Calculated properties

Calculations on a two-dimensional crystal of Bi₂S₃Sb₂SeTe₂ with DFT (PBE) (remark: doubtful) yield an electron affinity of 4.79 eV.

With DFT-LDA, we obtain for a sheet of PbS (on the lattice of SnS) (remark: doubtful) an electron affinity of 3.19 eV.

Calculations on a two-dimensional crystal of AsP (biaxial strain ε∥ = +1.5%) with rSCAN yield an electron affinity of 3.90 eV.

Calculations on a sheet of CdSn3O4 (+2% uniaxial strain in its plane, at right angles to a shortest lattice vector, other dimensions held) with DFT (PBEsol) (remark: doubtful) yield an electron affinity of 2.73 eV.

With DFT (PBEsol), we obtain for a two-dimensional crystal of Br₄CuGa (biaxial strain ε∥ = +2%) an electron affinity of 4.65 eV.

With DFT (PBEsol), we obtain for a two-dimensional crystal of PtS₄Sn (constrained to the SnPtSe₄ lattice) an electron affinity of 4.96 eV.

With optB88-vdW, we obtain for a two-dimensional crystal of HfSSe an electron affinity of 5.13 eV.

Calculations on a two-dimensional crystal of HfPtSe₄ with HSEsol yield an electron affinity of 4.50 eV.

With HSE06@PBE, we obtain for a two-dimensional crystal of I₂SSb₂Se an electron affinity of 4.13 eV.

With r2SCAN meta-GGA, we obtain for a two-dimensional crystal of BiSbSe₃ (remark: doubtful) an electron affinity of 5.02 eV.

With PBE+D3, we obtain for a two-dimensional crystal of InS (biaxial strain ε∥ = +2.4%) an electron affinity of 4.69 eV.

With DFT (PBE), we obtain for a two-dimensional crystal of CrO₆W (constrained to the WMoO₆ lattice) (remark: doubtful) an electron affinity of 7.00 eV.

With DFT-LDA, we obtain for a sheet of Pb2SeTe an electron affinity of 3.86 eV.

Calculations on a two-dimensional crystal of SSe₃Te₂Zr₃ with r2SCAN meta-GGA yield an electron affinity of 4.92 eV.

Calculations on a two-dimensional crystal of AsFPt (+3% in-plane uniaxial strain perpendicular to the shortest lattice vector, other dimensions fixed) with DFT (PBEsol) (remark: doubtful) yield an electron affinity of 4.23 eV.

With r2SCAN meta-GGA, we obtain for a sheet of GaTe (on the lattice of GaSe) an electron affinity of 3.49 eV.

With HSE06@PBE, we obtain for a sheet of MoS2 (+1.2% biaxial strain in its plane) an electron affinity of 4.10 eV.

With HSEsol, we obtain for a two-dimensional crystal of InSbSeTe₂ (remark: doubtful) an electron affinity of 5.15 eV.

With DFT-LDA, we obtain for a two-dimensional crystal of OSn an electron affinity of 3.22 eV.

Calculations on a two-dimensional crystal of Br₆Cu₂Mn (constrained to the Cu₂ReBr₆ lattice) with DFT (PBEsol) yield an electron affinity of 5.68 eV.

Calculations on a two-dimensional crystal of BiSb₃Se₂Te₄ with DFT (PBE) yield an electron affinity of 4.34 eV.

Calculations on a two-dimensional crystal of Te₂W (biaxial strain ε∥ = +3%) with HSEsol yield an electron affinity of 3.89 eV.

Calculations on a two-dimensional crystal of MoSeTe (in-plane uniaxial ε = +1.5%, ⊥ shortest lattice translation) with revPBE (remark: doubtful) yield an electron affinity of 4.26 eV.

Calculations on a two-dimensional crystal of PtS₂Se₂Sn (biaxial strain ε∥ = +2.4%) with DFT (PBE) (remark: doubtful) yield an electron affinity of 5.07 eV.

Calculations on a two-dimensional crystal of GeSSe (in-plane uniaxial ε = +1.2%, ⊥ shortest lattice translation) with r2SCAN meta-GGA (remark: doubtful) yield an electron affinity of 5.62 eV.

With DFT-LDA, we obtain for a two-dimensional crystal of ClITl₂ (biaxial strain ε∥ = +6%) (remark: doubtful) an electron affinity of 3.30 eV.

Calculations on a two-dimensional crystal of S₂Zr (constrained to the SnS₂ lattice) with r2SCAN meta-GGA yield an electron affinity of 5.25 eV.

With DFT (PBE), we obtain for a two-dimensional crystal of C₂SbV (biaxial strain ε∥ = +1.2%) (remark: doubtful) an electron affinity of 5.20 eV.

Calculations on a sheet of MoSSe (-2% biaxial strain in its plane) with r2SCAN meta-GGA yield an electron affinity of 3.96 eV.

Calculations on a two-dimensional crystal of S₃SeSn₂ (uniaxial Δa/a0 = +6% at fixed transverse dimensions, with a the shortest lattice vector) with DFT-LDA yield an electron affinity of 5.78 eV.

With HSE06 hybrid DFT, we obtain for a two-dimensional crystal of BiNbO₆Sn₂ an electron affinity of 2.35 eV.

Calculations on a sheet of SnS2 with DFT (PBE) yield an electron affinity of 5.24 eV.